DFT results

| Formula | Space group | System | Functional | Work function φ [eV] |
|---|---|---|---|---|
| FeSi | P2_1/c | (100) facet | DFT (r2SCAN) | 4.45 |